DFT results

We ran SCAN on S substituting for N in TiNbN2 (space group I41/amd) (25% S) and found that its near-Fermi-level density of states (DOS, window half-width ≈ 0.4 eV) is 0.411 states/eV per atom.

When the Ti2SiGe(100) surface (space group C2/m) (8.7 Å film) is calculated with GGA-PBEsol, the mean NN distance is 2.609 Å, the vertical distance between the film's topmost and bottommost nuclei is 6.701 Å and the shortest nearest-neighbor distance is 2.594 Å.

We ran MS2 on the (010) surface of HfSiO4 (space group Cmmm) (13.1 Å film) (remark: doubtful: it includes the strain energy of another functional's geometry) and found that its surface energy is 1.4 J m⁻².

When AlB2-type ZrB2 (space group P6/mmm) is calculated with GGA-PBEsol, the near-Fermi-level density of states (DOS, window half-width ≈ 0.2 eV) is 0.105 states/eV per atom.

We ran vdW-DF2 on TiSSe (space group P3m1) and found that its calculated band gap is 0.0 eV.

We ran GGA-PBE on the (010) surface of M'-YTaO4 (space group P2/c) (10.8 Å film) (remark: doubtful: it includes the strain energy of another functional's geometry) and found that its surface energy is 0.6 J m⁻².

We ran GGA-PBEsol on a neutral aluminum monovacancy (VAl) (site 2 of 2) in InGaAl2O6 (space group R3) (40-atom cell) and found that its total magnetization of the cell is 3 μ_B and its highest spin magnetic moment among all atomic sites is 0.332 μ_B.

We ran GGA-PBE on the ScH2Cl(11-20) surface (space group P6/mmm) (7.1 Å film) and found that its calculated smallest direct gap is 1.156 eV.

We ran SCAN on BaPbMoWO8 (space group I-4) and found that its average electron effective mass is 1.96 m0.

We ran LDA+SOC on Sc substituting for Ti in a sheet of TiSe2 (25% Sc) (remark: doubtful) and found that its work function Φ is 6.1 eV.

We ran GGA-PBE on TaVTe8 (space group P422) and found that its E_form is -0.2 eV per atom.

We ran HSE on P substituting for O (site 1 of 6) in LaGd3O6 (space group Pm) (1 in 18) and found that its calculated widest gap in the density of states around E_F is 2.383 eV, its calculated energy separation between the highest filled and lowest empty states is 1.513 eV, its total magnetization of the cell is 64 μ_B and its highest spin magnetic moment among all atomic sites is 6.882 μ_B.

When the fcc Cu(311) surface (14.0 Å film) is calculated with GGA-PBEsol, the surface energy is 1.9 J m⁻². In experiments on Cu (Fm-3m), the mean surface energy is 1.67 J/m² (solid-vapour, used for boundary data at 1065 C).

We ran revPBE on the HfTi2N2O(110) surface (space group I4mm) (8.6 Å film) (remark: doubtful: it includes the strain energy of another functional's geometry) and found that its surface energy is 0.9 J m⁻².

We ran GGA-PBEsol on HfZrSi2 (space group Pmn2_1) and found that its a-axis lattice constant is 3.766 Å, its b lattice parameter is 6.888 Å and its lattice parameter c is 5.240 Å.

When WCrO4 (space group P-42_1m) is calculated with GGA-PBEsol, the highest spin magnetic moment among all atomic sites is 1.592 μ_B.

We ran GGA-PBEsol on Li2ZrWO6 (space group R3) (remark: doubtful: the k-points may have missed a band edge, or a crossing of bands) and found that its calculated widest gap in the density of states around E_F is 3.211 eV and its calculated energy separation between the highest filled and lowest empty states is 3.211 eV.

When a neutral phosphorus monovacancy (VP) (next to 1 Al and 3 In) in In2Al2P3As (space group Cm) (under +0.5% of biaxial strain in the (001) plane (on the ordered crystal's own axes), 48-atom cell) is calculated with GGA-PBEsol, the average outward displacement of the defect's nearest neighbors is -0.216 Å and the displacement d_max of the most displaced host atom is 0.592 Å.

We ran GGA-PBE on the CdSnTe3(11-20) surface (space group R3m) (4.4 Å film) and found that its mean NN distance is 2.854 Å, its vertical distance between the film's topmost and bottommost nuclei is 2.680 Å and its shortest nearest-neighbor distance is 2.784 Å.

When SnGe2SiO8 (space group C2) is calculated with GGA-PBE, the average distance from Ge to its 4 nearest neighbors is 1.763 Å and the average distance from Sn to its 4 nearest neighbors is 1.973 Å.

We ran DFT-LDA on ZrNiSi2 (space group Pmn2_1) and found that its average volume per atom is 14 A^3/atom.

We ran GGA-PBEsol on an antimony substitutional on sulfur (SbS) (next to 2 Cd and 2 Hg) in Cd3HgS2Se2 (space group Pmm2) (1 in 8) and found that its substitutional energy is 1.9 eV.

When Mg2Sn3Ge3O8 (space group Pm) is calculated with WC, the hole effective mass (harmonic mean over directions) is 1.673 m0.

We ran r²SCAN on a neutral Ti vacancy in TiIrO4 (space group P-421m) (24-atom cell) and found that its near-Fermi-level density of states (DOS, window half-width ≈ 0.4 eV) is 0.541 states/eV per atom.